Calculated properties

Calculations on the (0001) surface of beta-Ge3N4 (P6_3/m) (4.7 Å film) with DFT-PBE yield a calculated band gap of 0.34 eV.
With PBE+D3(BJ), we obtain for the (001) surface of GaCsS2-mC16 (8.3 Å film) a calculated band gap of 2.57 eV.